Computed values

the gas-phase reaction CF4 → CF3 + F was studied in CCSD(T)//PBE0-D3(BJ), where its reaction enthalpy at 298 K equals 540.4 kJ/mol. Within rev-vdW-DF2//PBE0-D3(BJ), the gas-phase reaction CoCp2 → Co + [CH]1[CH][CH][CH]([CH]2[CH][CH][CH][CH]2)[CH]1 (remark: not checked against measurements; a ground state's spin is unsure) is found to have a reaction enthalpy at 298 K of 504.4 kJ/mol. the gas-phase reaction Al(iBu)3 + HF → Al(iBu)2F + isobutane was studied in r2SCAN-D4//PBE0-D3(BJ), where its reaction enthalpy at 298 K equals -202.1 kJ/mol. Within CCSD(T)//ωB97X-D3(BJ), the gas-phase formation of MoClF5 and TiCl3F from MoF6 and TiCl4 via ligand exchange (remark: not checked against measurements) is found to have a reaction enthalpy at 298 K of 9.8 kJ/mol. the gas-phase reaction CH3CH(CH3)NCCHNC(CH3)CH3 → CH3C(CH3)NCHCN + CH3CHCH3 was studied in ωB97M(2)//PBE0-D3(BJ) (remark: not checked against measurements), where its reaction enthalpy at 298 K equals 190.0 kJ/mol. the gas-phase reaction Zn(NEt2)2 + H2S → Zn(NEt2)(SH) + HNEt2 was studied in PBE0-D3(BJ) (remark: not checked against measurements), where its reaction enthalpy at 298 K equals -76.8 kJ/mol and its reaction entropy at 298 K and 1 bar equals 37 J/(mol K). the reaction of MoO2I2 with SiH4 to form MoO2(SiH3)I and HI in the gas phase was studied in PW6B95-D3(BJ)//ωB97X-D3(BJ) (remark: not checked against measurements; a species has a lower, rearranged form), where its reaction enthalpy at 298 K equals 116.5 kJ/mol. Within r2SCAN-D4//ωB97X-D3(BJ), the gas-phase addition OsO4 + BH3 → OsH(O)3(BH2O) (remark: not checked against measurements) is found to have a reaction enthalpy at 298 K of -70.8 kJ/mol. the gas-phase reaction Ge(NEt2)4 → Ge(NHEt)(NEt2)3 + C2H4 was studied in PBE0-D3(BJ) (remark: not checked against measurements), where its reaction enthalpy at 298 K equals 84.5 kJ/mol and its reaction entropy at 298 K and 1 bar equals 181 J/(mol K). the gas-phase reaction P(iPr)3 → PH(iPr)2 + propene was studied in ωB97M-V//PBE0-D3(BJ) (remark: not checked against measurements), where its reaction enthalpy at 298 K equals 89.8 kJ/mol, its Gibbs energy of reaction at 298 K and 1 bar equals 33 kJ/mol, its Gibbs energy of reaction at 500 K and 1 bar equals -5 kJ/mol and its Gibbs energy of reaction at 700 K and 1 bar equals -43 kJ/mol. the gas-phase reaction Ir(allyl)(chd) + NH3 → Ir(NH2)(chd) + propene (chd: 1,3-cyclohexadiene) was studied in ωB97M-V//PBE0-D3(BJ) (remark: not checked against measurements), where its reaction enthalpy at 298 K equals 48.6 kJ/mol, its Gibbs energy of reaction at 298 K and 1 bar equals 39 kJ/mol, its Gibbs energy of reaction at 500 K and 1 bar equals 31 kJ/mol and its Gibbs energy of reaction at 700 K and 1 bar equals 24 kJ/mol. the gas-phase oxidative addition Mo(CH2CHCH2)Cp(CO) + CH3CH2I → Mo(CH2CHCH2)(C2H5)CpI(CO) was studied in PBE0-D3(BJ)//ωB97X-D3(BJ) (remark: the same calculation in ωB97M-V missed its lab check on transition metals' reaction enthalpies), where its reaction enthalpy at 298 K equals -102.5 kJ/mol.